Calculated properties

v2-sregTM gives C11b Ti<sub>2</sub>Pd (+1.5% axial strain along [001] at fixed cross-section) a near-Fermi-level density of states (DOS, window half-width ≈ 0.2 eV) of 0.664 states/eV per atom and an average band velocity magnitude at E<sub>F</sub> of 4.031 10⁵ m/s.

PBEsol+SOC predicts that lithium ruthenate (Immm) has a near-Fermi-level density of states (DOS, window half-width ≈ 0.2 eV) of 0.484 states/eV per atom, a highest spin moment of any atom of 0.849 μB and a maximum magnitude of the site-projected orbital moment of 0.039 μB.

r²SCAN predicts that Mn<sub>3</sub>N (P-6m2) has a near-Fermi-level density of states (DOS, window half-width ≈ 0.2 eV) of 0.642 states/eV per atom and an average band velocity magnitude at E<sub>F</sub> of 3.512 10⁵ m/s.

BEEF-vdW predicts that Hf<sub>4</sub>ZnGaN<sub>2</sub> (P-6m2) has a near-Fermi-level density of states (DOS, window half-width ≈ 0.2 eV) of 0.311 states/eV per atom.

TPSS predicts that Ag<sub>7</sub>In (Fmmm) has a near-Fermi-level density of states (DOS, window half-width ≈ 0.2 eV) of 0.285 states/eV per atom.

GGA-PBEsol predicts that SrAg<sub>2</sub>Pt (Cmcm) has a near-Fermi-level density of states (DOS, window half-width ≈ 0.2 eV) of 0.340 states/eV per atom, a polycrystalline shear modulus in the Voigt-Reuss-Hill approximation of 25.43 GPa, a Young's modulus (Voigt–Reuss–Hill average) of 68.21 GPa, a ν<sub>H</sub> of 0.341, a longitudinal sound velocity v<sub>l</sub> (polycrystalline) of 3.301 km s⁻¹ and a shear sound speed (polycrystalline) of 1.621 km s⁻¹.

r2SCAN-L predicts that WN (P63/mmc) (on the lattice of NbN) has a near-Fermi-level density of states (DOS, window half-width ≈ 0.2 eV) of 0.541 states/eV per atom.

PBEsol+SOC predicts that Hf<sub>2</sub>VS<sub>6</sub> (R-3) has a near-Fermi-level density of states (DOS, window half-width ≈ 0.2 eV) of 0.493 states/eV per atom, a highest spin moment of any atom of 1.036 μB and a maximum magnitude of the site-projected orbital moment of 0.013 μB.

r²SCAN predicts that TaAlGe (I4mm) (on the lattice of WAlGe) has a near-Fermi-level density of states (DOS, window half-width ≈ 0.2 eV) of 0.701 states/eV per atom and an average band velocity magnitude at E<sub>F</sub> of 4.002 10⁵ m/s.

HSE predicts that Ag3BiSe4 (C2/m) has a near-Fermi-level density of states (DOS, window half-width ≈ 0.2 eV) of 0.302 states/eV per atom.

r²SCAN predicts that Mo2Ag2CuAl3 (P4mm) has a near-Fermi-level density of states (DOS, window half-width ≈ 0.2 eV) of 0.449 states/eV per atom, a polycrystalline shear modulus in the Voigt-Reuss-Hill approximation of 61.75 GPa, a Young's modulus (Voigt–Reuss–Hill average) of 163.1 GPa, a C<sub>11</sub> of 206.0 GPa, a C<sub>12</sub> of 156.9 GPa and a C<sub>13</sub> of 106.3 GPa.

HSE predicts that rhodium (Fm-3m) has a near-Fermi-level density of states (DOS, window half-width ≈ 0.2 eV) of 0.877 states/eV per atom and an average band velocity magnitude at E<sub>F</sub> of 8.123 10⁵ m/s.

r²SCAN gives WPd (P4/nmm) a near-Fermi-level density of states (DOS, window half-width ≈ 0.2 eV) of 0.995 states/eV per atom and an average band velocity magnitude at E<sub>F</sub> of 2.950 10⁵ m/s.

r2SCAN+SOC predicts that Nb<sub>8</sub>Au (I4/mmm) (under biaxial strain of +2% in the (001) plane) has a near-Fermi-level density of states (DOS, window half-width ≈ 0.2 eV) of 0.851 states/eV per atom.

vdW-DF-cx predicts that ScHf3C2S2 (P3m1) has a near-Fermi-level density of states (DOS, window half-width ≈ 0.2 eV) of 0.325 states/eV per atom.

r2SCAN-L gives dicobalt carbide (Pnnm) (-2.25% axial strain along [100] at fixed cross-section) (remark: doubtful: the average over energy may be far from the value at the Fermi level itself, and can even change the other way) a near-Fermi-level density of states (DOS, window half-width ≈ 0.2 eV) of 0.878 states/eV per atom.

MS-B86bl gives In<sub>4</sub>Bi<sub>3</sub>Sb (I4mm) a near-Fermi-level density of states (DOS, window half-width ≈ 0.2 eV) of 0.253 states/eV per atom.

r2SCAN+rVV10 gives ordered Zr<sub>0.8</sub>Ti<sub>0.2</sub>N (R-3m) a near-Fermi-level density of states (DOS, window half-width ≈ 0.2 eV) of 0.356 states/eV per atom.

GGA-PBEsol predicts that Ga<sub>2</sub>B<sub>3</sub>NSb<sub>4</sub> (R3m) has a near-Fermi-level density of states (DOS, window half-width ≈ 0.2 eV) of 0.290 states/eV per atom.

HSE12 gives Co5PtCu (I4mm) (+1.5% shear strain between [110] and [001]) (remark: doubtful: the cells may be in different spin or electronic states, so their differences needn't come from the stated change) a near-Fermi-level density of states (DOS, window half-width ≈ 0.2 eV) of 0.254 states/eV per atom, a spin polarisation of the electronic states near the Fermi level of -19.50 % and a highest spin moment of any atom of 2.315 μB.

MS-B86bl predicts that Co2Al3 (P63/mmc) (at 6 GPa) has a near-Fermi-level density of states (DOS, window half-width ≈ 0.2 eV) of 0.741 states/eV per atom.

PBEsol+SOC gives FePt2Zn (P4/mmm) (-1.2% biaxial strain in the (001) plane) a near-Fermi-level density of states (DOS, window half-width ≈ 0.2 eV) of 0.492 states/eV per atom, a highest spin moment of any atom of 2.913 μB and a maximum magnitude of the site-projected orbital moment of 0.069 μB.

GGA-PBEsol gives CaCuO2 (Cmmm) (+1.5% biaxial strain in the (010) plane) a near-Fermi-level density of states (DOS, window half-width ≈ 0.2 eV) of 0.271 states/eV per atom, a total energy per atom referenced to zero strain of 4.332 meV/atom and an average in-plane normal stress (+ tensile, − compressive) of 3.899 GPa.

GGA-PBEsol predicts that NbW3Mo (Fmm2) (at 2 GPa) has a near-Fermi-level density of states (DOS, window half-width ≈ 0.2 eV) of 0.446 states/eV per atom.

LDA gives Ti<sub>4</sub>Si<sub>2</sub>SnPb (P2/m) a near-Fermi-level density of states (DOS, window half-width ≈ 0.2 eV) of 0.570 states/eV per atom.

LAK gives Ni4BGe (P4/mmm) (on the lattice of Ni4BSi) a near-Fermi-level density of states (DOS, window half-width ≈ 0.2 eV) of 0.295 states/eV per atom.

HSE06+D3(BJ) predicts that gray arsenic (P = 2 GPa) has a near-Fermi-level density of states (DOS, window half-width ≈ 0.2 eV) of 0.037 states/eV per atom.

r2SCAN+D3(BJ) gives Ga<sub>4</sub>NAs<sub>3</sub> (P3m1) (cell parameters taken from Ga<sub>4</sub>NP<sub>3</sub>) a near-Fermi-level density of states (DOS, window half-width ≈ 0.2 eV) of 0.050 states/eV per atom.

r²SCAN gives AuIn2SnBi (P3m1) (-1.5% biaxial strain in the (0001) plane) a near-Fermi-level density of states (DOS, window half-width ≈ 0.2 eV) of 0.487 states/eV per atom, a total energy per atom referenced to zero strain of 2.290 meV/atom and an average in-plane normal stress (+ tensile, − compressive) of -0.869 GPa.

GGA-PBEsol predicts that Ni<sub>2</sub>AgCu<sub>2</sub>Al<sub>5</sub> (C2/m) has a near-Fermi-level density of states (DOS, window half-width ≈ 0.2 eV) of 0.282 states/eV per atom.

GGA-PBEsol gives CoIrGe<sub>2</sub> (P2<sub>1</sub>) (ε_[001] = +0.8%, uniaxial) a near-Fermi-level density of states (DOS, window half-width ≈ 0.2 eV) of 0.370 states/eV per atom.

SCAN predicts that GaSnBi (I4mm) ((100) plane strained biaxially by +1%, remaining dimensions unchanged) has a near-Fermi-level density of states (DOS, window half-width ≈ 0.2 eV) of 0.495 states/eV per atom and an average band velocity magnitude at E<sub>F</sub> of 11.04 10⁵ m/s.